Computed values

We ran r2SCAN on HSE06 geometries on Mn_Hf in baddeleyite-type HfO2 (charge +2, spin 5/2, about C1 symmetry, nucleus: O with 1 Mn at 2.01 Å and 3 Hf at 2.21 to 2.58 Å, 2.01 Å from the atom with the most spin) and found that its ¹⁷O quadrupolar coupling constant C_Q is -2.76 MHz and its N↑ − N↓ in the atom's Voronoi cell is 0.112 electrons.
We ran RPBE//r2SCAN+rVV10 on the etch step (*O)3Si(OH) + HCOOH(g) → (*O)2Si(OCHO)(OH) + *OH (HCOOH breaking the Si-O back bond) on amorphous SiO2 with a surface OH density of 4.1 nm⁻² (at the Si that starts bonded to O at 1.59, O at 1.62, O at 1.64 and O at 1.65 Å, whose 1.62 Å bond breaks, 1.45 nm² cell) (remark: r2SCAN+rVV10 missed its lab check on barriers; one patch of a glass that a learned potential made; one site of one small amorphous model; the saddle may be that of another motion; the surface is metastable, as it has a lower form) and found that its barrier height ΔE‡ above the adsorbed pre-reaction complex is 1.53 eV, its transition-state energy relative to the separated reactants is 1.23 eV and its backward activation energy E_a,b is 0.09 eV.
We ran ωB97M-V/SMD//B3LYP-D4 with 12 explicit outer waters on aqueous-phase [Fe(C3H2O4)(H2O)4] (octahedral, quintet, ligand bound by 2 carboxyl O; ligand, in any protonation state: malonate) and found that its sum of IAO charges on the outer-shell water molecules is 0.16 e.
When the reaction GeH3* → GeH* + H2(g) (elimination from an adsorbed fragment; the group's H leaves with one of its own H atoms) at the two atoms of one dimer (Ge-GeH3 and Ge-H) on otherwise hydrogen-covered silicon (001)-(2×1) surface (2.36 nm² cell) is calculated with HSE06-D3(BJ)//r2SCAN+rVV10 (remark: not checked against measurements; a lower path may exist), the forward reaction barrier, E_a,fwd is 1.92 eV and the reverse reaction barrier relative to the adsorbed product state is 0.58 eV.
We ran RPBE on Sc_Al in L12 Al3Sc (remark: not checked against measurements) and found that its lowest principal value of the force dipole tensor (positive when it dilates the crystal) is 6.1 eV, its intermediate eigenvalue of the elastic dipole tensor (positive for lattice expansion) is 6.1 eV and its elastic dipole tensor, max. principal value (> 0 for expansion) is 7.0 eV.
We ran HSE06 on r2SCAN geometries on an H atom (neighbours Zn at 1.71 Å (which has 4 O), In at 2.09 Å (5 O); nearest O at 2.23 and 2.47 Å) with the most spin in its sphere at interstitial H (charge 0; as H on metal; nearest metals Zn at 1.7 Å, In at 2.1 Å, Zn at 2.4 Å, Zn at 2.9 Å and In at 3.0 Å) in a-InZnO (In:Zn = 1:1) (remark: a learned potential made the glass; the structure isn't a minimum in HSE06; this form is never the stable one in HSE06) and found that its spin-up minus spin-down s-electron count in the atomic PAW sphere is 0.226 electrons.
When O atom adsorbed on Ru(0001) at a C precoverage of 3.9 nm⁻² (1.02 nm² cell) is calculated with r2SCAN+rVV10//rev-vdW-DF2 (remark: the same calculation in rev-vdW-DF2 missed its lab check on clean surfaces; the layer rearranges into a higher form than its reference, and a lower one may exist; the search may have missed a lower arrangement of the layer), the energy of formation from H2O(g) and H2(g) is 0.14 eV and the shift in adsorption energy vs. the clean surface (positive if weaker) is 0.86 eV.
We ran r2SCAN on HSE06 geometries on the N_Si–Sn_Si complex in Si-I (charge 0, spin 1/2, about C3v symmetry, nucleus: Si with 3 Si at 2.33 to 2.34 Å and 1 Sn at 2.54 Å, 2.54 Å from the atom with the most spin, mean of 3 alike) (remark: the isotropic part lacks core polarization) and found that its A_iso(²⁹Si) is -3.80 MHz and its ²⁹Si dipolar hyperfine coupling T (A∥ = a_iso + 2T) is -2.94 MHz.
When the aqueous-phase ligand exchange between [NbOF2(OH)(H2O)2] and HF yielding [NbOF3(H2O)2] + H2O is calculated with PBE0-D3(BJ)/SMD//B3LYP-D4 with 12 explicit outer waters (remark: not checked against measurements, and ωB97M-V/SMD's mean absolute error on binding constants is 1.8 log units), the decimal logarithm of the equilibrium constant K at 25 °C is 2.9.
We ran r2SCAN+rVV10//rev-vdW-DF2 on the reaction CN* → C* + N* on Al-terminated Al3Ta(110) (remark: not checked against measurements) and found that its reaction energy E_rxn, non-interacting separate adsorbates is 0.42 eV.
We ran r2SCAN+rVV10//rev-vdW-DF2 on splitting of chemisorbed or physisorbed CH2NCH into CH2N* + CH* on aluminum-terminated θ-CuAl2(001) (remark: the same calculation in rev-vdW-DF2 missed its lab check) and found that its activation energy (E_a) relative to the adsorbed reactant state is 1.36 eV.
When SiHBr2 adsorbed on Si-terminated ZrSi2(021) (axes c < a < b) is calculated with r2SCAN+rVV10//rev-vdW-DF2 (remark: the same calculation in rev-vdW-DF2 missed its lab check), the ΔE_f (vs. HBr(g), SiH4(g), H2(g)) is -2.88 eV.
When an O atom (bonded to 2 In and 2 Zn; 3.92 Å from the defect) at an O vacancy holding one H (charge -1; as H on metal; the missing O was bonded to 1 In, 1 Ga and 2 Zn; nearest metals Zn at 1.6 Å, In at 1.6 Å, Zn at 2.1 Å, Zn at 2.4 Å and Ga at 2.9 Å) in amorphous mixed oxide of indium, gallium and zinc in the atomic proportions 1:1:4 is calculated with r2SCAN (remark: not checked against measurements; a learned potential made the glass; it may ionize in a larger cell; metals trap two of the electrons, and in HSE06 such forms are almost never as stable as charge +1; without the cell's charged background, about 0.2 eV higher per unit of positive charge; with the core hole its sign may differ), the initial-state O 1s core-level shift (CLS) from the mean O binding energy in the defect-free film is -0.37 eV and the initial-state contribution to the O 1s binding energy shift, referenced to the same atom with no defect present is -0.01 eV.
When the reaction Ga(OiPr)2* + F* + iPrOH(g) → Ga(OiPr)3* + HF(g) at a top Ga atom (originally bonded to 3 F and 2 O) on fluorine-passivated β-Ga2O3(010) with 11.6 fluorine atoms per nm² (1.37 nm² cell) is calculated with ωB97M-V//r2SCAN+rVV10 (remark: not checked against measurements; a state may be metastable; the surface is metastable, as it has a lower form), the reaction energy of ligand uptake is 0.43 eV.
We ran LDA on a 5-layer stack of WS2 in AbA BcB CbC AcA CaC stacking (sites lettered from the bottom, anions in capitals) (remark: not checked against measurements) and found that its lattice parameter fixed to that of the isolated monolayer is 3.131 angstrom, its potential step ΔV (upper minus lower vacuum) is -0.9 mV and its out-of-plane polarization P_2D (positive upward) is -0.008 pC/m.
When an O atom (neighbours Ga at 1.86 Å (which has 4 O), Zn at 2.02 Å (4 O), In at 2.19 Å (5 O), In at 2.26 Å (6 O); 2.57 Å from the defect) at an O vacancy (charge 0; the missing O was bonded to 2 In, 1 Ga and 1 Zn; nearest metals In at 2.1 Å, Zn at 2.2 Å, In at 2.3 Å, Ga at 2.4 Å and Zn at 3.3 Å) in InGaZnO4 in the amorphous phase (1 eV broadening, energy scale calibrated to ZnO's measured peak) is calculated with LAK with a full core hole on r2SCAN geometries (remark: such values missed their lab check; a learned potential made the glass), the oxygen K-edge XAS onset (0.25 Mb cross-section threshold) is 532.09 eV, the center of gravity of the O K-edge absorption from 528 to 548 eV is 538.59 eV, the O K-edge XAS peak position (1st of 3 peaks) is 533.3 eV, the energy of the 2nd of 3 maxima in the oxygen K-edge X-ray absorption spectrum is 534.8 eV and the E_peak (O K-edge absorption, peak 3 of 3) is 539.1 eV.
When the gas-phase reaction ZnBr2 + H2S → ZnBr(SH) + HBr is calculated with r2SCAN-D4//PBE0-D3(BJ) (remark: not checked against measurements; the saddle lies below the separated products; the barrier from the reactants' complex may be much higher), the enthalpy of activation at 298 K (one step, relative to separated reactants) is 22.0 kJ/mol.
When CC(C)O* dissociation into CCO* and C* on Mo(110) is calculated with rev-vdW-DF2, the breaking C–C bond length in the transition state is 1.89 angstrom, the magnitude of the imaginary frequency at the transition state in the rigid-slab approximation is 385 cm⁻¹, the net adsorbate charge at the transition state from Bader analysis is -2.03 e and the zero-point energy correction to the forward activation energy is -0.05 eV.
When MoF6 adsorbed on a full inhibitor layer of acetic acid (bound by AcOH + NH2* → C2H3O2* + NH3; 4.3 per nm²) on amorphous Si3N4 film surface with NH2 and NH site densities of 4.3 and 4.3 nm⁻², respectively (1.16 nm² cell) is calculated with transition-state theory on optB88-vdW//r2SCAN+rVV10 (remark: not checked against measurements; one patch of a glass that a learned potential made; the slab has a lower form; with estimated vibrations), the Arrhenius E_des for intact molecular desorption at 400 °C is 0.55 eV, the log10 of the rate coefficient for molecular desorption in s⁻¹ at 250 °C is 10.0, the log10 of the rate coefficient for molecular desorption in s⁻¹ at 400 °C is 11.2 and the log10 of the rate coefficient for molecular desorption in s⁻¹ at 550 °C is 11.9.
When MoNBr2 adsorbed on Mo/N-terminated β-Mo2N(001) is calculated with rev-vdW-DF2 (remark: this method missed its lab check; some starts fell apart, so it may be short-lived), the ΔE_form (ref. Mo(s), HBr(g), NH3(g), H2(g)) is -3.19 eV.
When the reaction Si-C + H2O → Si-OH + H-C of one molecule with one Si-C bond in amorphous SiCN:H with a hydrogen content of 39 at.% (simulation cell Si36N22C28H54) (at one 1.85 Å bond picked as typical, with the attacked Si bonded to 1 H, 1 N and 2 C, and the leaving C to 1 H and 3 Si at angles of 106°, 110° and 116° to the bond) is calculated with transition-state theory on r2SCAN+rVV10 (remark: not checked against measurements; the glass is a bond-switching model; no tunnelling or back reaction), the log₁₀(k_0/s⁻¹) at 25 °C, with the zero-point term absorbed into the prefactor k_0 is 14.2, the log₁₀ k (k in s⁻¹, from the reactant complex, 400 °C) is -9.8, the log10 of the reaction rate per bond in s⁻¹ at 400 °C, in equilibrium with the gas at 1 bar is -12.4, the log₁₀(k_0/s⁻¹) at 400 °C, with the zero-point term absorbed into the prefactor k_0 is 12.9, the log₁₀ k (k in s⁻¹, from the reactant complex, 900 °C) is -0.6 and the log10 of the reaction rate per bond in s⁻¹ at 900 °C, in equilibrium with the gas at 1 bar is -4.8.
We ran PBEsol on Cd1 Pb3 Zr5 (space group #193) (r2SCAN structure) and found that its ballistic conductance per unit area across the (0001) plane is 0.495 ×10¹⁵ S/m², its ballistic conductance per unit area across the (10-10) plane is 0.205 ×10¹⁵ S/m², its ballistic conductance per unit area across the (11-20) plane is 0.208 ×10¹⁵ S/m² and its ballistic conductance per unit area across the (10-11) plane is 0.424 ×10¹⁵ S/m².
We ran HSE06 on Ta_Ti in rutile TiO2 and found that its distance between Ta and its nearest neighbor O in the +1 charge state is 1.96 angstrom, its off-center distance of the Ta dopant, charge state +1 is 0.01 angstrom, its distance between Ta and its nearest neighbor O in the 0 charge state is 1.95 angstrom and its off-center distance of the Ta dopant, charge state 0 is 0.02 angstrom.
We ran transition-state theory on rev-vdW-DF2//r2SCAN+rVV10 on the reaction O-[C4H12NSi]* + MoCl5 → O-MoCl4* + [C4H12NSi]Cl at a full inhibitor layer of bis(dimethylamino)dimethylsilane (bound by SiMe2(NMe2)2 + H* → SiC4H12N* + C2H7N; 3.1 per nm²), less one molecule per cell, on amorphous Ta2O5 with 4.7 OH/nm² (1.27 nm² cell, gas at 10 Pa) (remark: not checked against measurements; an unconfirmed saddle; one patch of a glass that a learned potential made; other bonds change too; the adsorbed precursor is ionized, so this holds only at about one per cell; the slab has a lower form; with estimated vibrations) and found that its log10(net TOF / s⁻¹) at 250 °C, without competing reactions is -9.5, its log10(net TOF / s⁻¹) at 400 °C, without competing reactions is -7.7 and its log10(net TOF / s⁻¹) at 550 °C, without competing reactions is -6.5.
We ran RPBE//rev-vdW-DF2 on NO adsorbed on the (100) facet of RuAl with Al as the terminating layer (remark: the same calculation in rev-vdW-DF2 missed its lab check on binding energies) and found that its adsorption free energy in the harmonic approximation at 200 °C and 10 Pa is -1.25 eV, its adsorption free energy in the harmonic approximation at 300 °C and 10 Pa is -0.99 eV and its adsorption free energy in the harmonic approximation at 400 °C and 10 Pa is -0.74 eV.
When a 4-atom copper nucleus on the clean α-Al2O3(0001) surface (unreacted with the surface) is calculated with HSE06+D3(BJ)//r2SCAN+rVV10 (remark: the same calculation in r2SCAN+rVV10 missed its lab check; the flat form isn't level), the energy of the heaped or upright form less the flat-lying form is 0.47 eV.
When Cs adatom on a free-standing 1H-WSe2 monolayer containing a single top-layer Se vacancy is calculated with HSE06+rVV10 on r2SCAN+rVV10 geometries (remark: not checked against measurements), the through-sheet diffusion barrier from above, starting at the landing site is 10.17 eV and the through-layer migration barrier for an atom landing on the lower face, relative to its landing site is 9.62 eV.
When a surface Si atom (bonded to 3 Co and 3 Si, and to F of the adsorbate; 0.1 Å below the adsorbate-free surface's top heavy atom; one of 2 alike) beside reacted XeF2 (split into Xe (with no bond to the surface) and 2 × F (on Si)) on CoSi2(111) without adsorbates, its outer trilayer consisting of one Co plane between two Si planes (coverage 0.91 per nm²) is calculated with r2SCAN ΔSCF on r2SCAN+rVV10 geometries (remark: its lab check passed, but had no case like this; other products may be lower), the BE(Si 2p3/2) relative to the Fermi edge with single-line experimental calibration is 99.78 eV, the binding energy offset of the silicon 2p3/2 photoemission peak from the substrate's own peak is 0.39 eV, the initial-state term of ΔE_B(Si 2p3/2) relative to the substrate line is 0.25 eV and the final-state term of ΔE_B(Si 2p3/2) relative to the substrate peak is 0.14 eV.
We ran PBE0-D3(BJ)//ωB97X-D3(BJ) on the gas-phase dissociative ionization e⁻ + AlH(OMe) → AlH⁺ + OCH3 + 2 e⁻ (remark: not checked against measurements) and found that its 0 K thermochemical threshold energy is 11.51 eV.
We ran r2SCAN+rVV10 on ZrO2, polar orthorhombic Pca21 structure, O sublattice 1.56% vacant with no charge compensation ((001) film at -2% biaxial strain, Zr32O63 cell, single domain, axis 1 the long one and 3 along the polarization as counted from fluorite) (remark: not checked against measurements) and found that its elastic constant C11 is 440 GPa, its elastic constant C22 is 385 GPa, its elastic constant C33 is 388 GPa, its elastic constant C23 is 141 GPa, its elastic constant C13 is 136 GPa and its elastic constant C12 is 197 GPa.
When the reaction Ir(EtCp)(chd)* → Ir(EtCp)* + chd* on Ir(111) precovered with 1.2 (EtCp) per nm² (1.61 nm² cell, chd: 1,3-cyclohexadiene) is calculated with rev-vdW-DF2 (remark: this method missed its lab check on clean surfaces' barriers; the clean surface's value is doubtful; it binds differently on the clean surface), the transition-state energy relative to that on the clean surface, both referenced to the gas phase is 2.30 eV.
When the intermediate in the aqueous cleavage of the Ge-Ge bond of Ge(GeH3)(OH)2-GeH3 (a cluster model of germanium) by water (helped by HF) (3 further explicit waters, etchant at 1 mol/L, direct path with no adduct; at this point: with the bond broken and a new group on the center) is calculated with ωB97M-V/SMD//B3LYP-D4, the central Ge atomic charge (IAO) is 1.34 e and the net atomic charge of the leaving Ge from IAO population analysis is -0.36 e.